formula	symmetry	case	functional	remark	direct multiphonon electron capture cross-section at room temperature, charge state 0 [cm²]	hole capture cross-section σp at room temperature via direct multiphonon emission, defect charge q = -1 before capture [cm²]
diamond cubic silicon	Fd3̄m	pair made of a B substitutional and a Pt substitutional (BSi–PtSi), total spin moment of 1 μB in the 0 charge state and 0 μB in the -1 charge state	r2SCAN + one-dimensional multiphonon theory with HSE06 coupling	from an extrapolated curve; other routes probably dominate; such values missed their lab check badly, and real capture can be far faster	1.2e-16	3.4e-22